DFT results

## 4H-SiC(0001) with 1 ML of H (one atop each surface Si), reaction Si-H* + Ru(EtCp)2 → Si-Ru(EtCp)* + EtCpH (Ru(EtCp)2 = bis(ethylcyclopentadienyl)ruthenium), A = 0.98 nm² per cell
r2SCAN+rVV10 results
remark: on the hexagonally stacked one of this polytype's two terraces
Ru–Si bond length of the newly formed bond in the product: 2.43 Å

## the reaction NH3* → NH2* + H* on Mo(110) precovered with 10.7 F per nm², 1.12 nm² cell
RPBE//rev-vdW-DF2 results
remark: not checked against measurements; the layer has a lower arrangement that the search missed
reaction energy for separately adsorbed reactants and products: -0.33 eV

## amorphous SiO2 with 4.1 OH per nm², reaction O-H* + SiH2I2 → O-SiH2I* + HI (first ligand exchange), 1.45 nm² cell
RPBE//r2SCAN+rVV10 results
remark: r2SCAN+rVV10 missed its lab check on barriers; one patch of a glass that a learned potential made
Ea from the adsorbed state: 0.78 eV
TS energy vs. separated reactants: 0.98 eV
reverse barrier height with respect to the products in their adsorbed state: 0.78 eV
ΔE‡_overall, largest rise from any state to a subsequent one, desorption step included: 0.98 eV

## amorphous InGaZnO4 of low density (5.24 g/cm³), O atom (bonded to 4 In at 2.11 to 2.37 Å), defect-free, quenched sample 8
HSE06 on r2SCAN geometries results
remark: such values missed their lab check; a learned potential made the glass
oxygen-17 quadrupolar coupling C_Q: -1.17 MHz

## Si dangling bond (backed by three O) with added CH3 near the interface of SiO2 on Si(001), d_int = 3.1 Å (in a-SiO2, from interface #1)
r²SCAN results
remark: one site in one model; this method missed its lab check
length of the C-H bond, charge 0: 1.089 Å
harmonic C-H stretch wavenumber, charge state 0: 3113 cm-1
anharmonic C–H stretch-mode frequency at charge state 0: 3001 cm-1
harmonic C-D bond-stretching wavenumber, charge state q = 0: 2285 cm-1
C-D stretch frequency including anharmonicity, defect charge 0: 2224 cm-1

## reaction Ru(dmpd)2* → Ru(CH3C(CH)CHC(CH2)CH3)(dmpd)* + H* on Ru(0001) precovered with 7.5 NH per nm², 1.59 nm² cell, dmpd: 2,4-dimethylpentadienyl
harmonic transition-state theory on RPBE//rev-vdW-DF2 results
remark: the barrier may be too high, as the path starts above the reactants' lowest state; may be too fast, as any rise to the separated fragments isn't counted
log10 of the reactive sticking probability at 300 °C, assuming no blocking by the layer: -27.9

## H2Se adsorbed on bare Cu(111), coverage 1.14 per nm², intact
r2SCAN+rVV10 results
d_min(Se_ads-Cu_surf): 2.48 Å
largest change in d(Se–H) from the free to the adsorbed molecule: 0.011 Å

## clean Si(100)-p(2×2) with buckled dimers, Ga atom (in C4H10Ga; bonded to 2 C, and to Si of the surface) of reacted GaEt3 (split into C4H10Ga (on Si) and C2H5 (on Si)), adsorbed at an areal density of 0.85/nm²
r2SCAN+rVV10 results
remark: other products may be lower
Ga–C bond length: 1.97 Å
d(Ga–Si_surf): 2.43 Å
z coordinate relative to the highest non-hydrogen atom of the slab without adsorbate: 1.8 Å

## metal-ferroelectric-metal stack of (001)-oriented P4mm KNbO3 and Ir(001) electrodes at zero bias, 17 cation planes thick, ending in NbO2, fcc Ir strained to fit the film, abrupt single-domain model
RPBE on r2SCAN+rVV10 geometries results
remark: the same calculation in r2SCAN+rVV10 missed its lab check; sensitive to the k-mesh; carriers spilled into the film in r2SCAN+rVV10, so barriers and fields reflect a pinned band edge, not the interface; includes any change in the interface's bonding
ΔΦB for electrons (P away from electrode − P toward electrode): 0.67 eV

## (11-20)-cut slab of B4 (wurtzite, P63mc) GaN with 10 cationic layers and vacuum on both sides, 3 H2O adsorbed on each surface per 29 Å² cell
r2SCAN+rVV10 results
remark: not checked against measurements; some molecules are loosely bound and turn easily; sensitive to the arrangement of H
mean bond distance of NH bridging 3 cations on the side with the lower vacuum level: 1.94 Å
average net Bader charge of NH with 3 cation neighbors at the lower-vacuum-level surface: -1.04 e
mean Bader charge of NH3 bound to no cations (at the face with the lower vacuum level): 0.04 e
mean d(M–O_3c) on the lower-E_vac face: 1.89 Å
Bader charge averaged over O sites bound to 3 cations on the face of lower vacuum level: -1.31 e
average bond length of OH bonded to 1 cation on the surface with the lower vacuum level: 1.81 Å

## beta-Si3N4 (P63/m), Si on N's site, in its lowest form at each charge
r²SCAN results
remark: one charge would lose its carrier to a band; not checked against measurements
(2+/1+) level relative to the valence band maximum: -0.24 eV
rate of change with pressure of ET − EV for the (+2/+1) level: 4 meV/GPa
linear pressure coefficient of E_CBM − ε(+2/+1): 10 meV/GPa

## Ge–H bond scission by OH⁻(aq) in the GeH(GeH3)2-H cluster model of germanium, no further explicit waters, etchant at 1 mol/L, direct path with no adduct
r2SCAN-D4/SMD//B3LYP-D4 results
remark: this method missed its lab check; no saddle was found, so a constrained structure stands in for it; with so few waters the separated reactants lie too high, so the etchant seems too reactive
Gibbs free energy change from the isolated reactants to the first transition state, where the germanium–oxygen bond forms and the germanium–hydrogen bond breaks, at 25 °C: 77.3 kJ mol⁻¹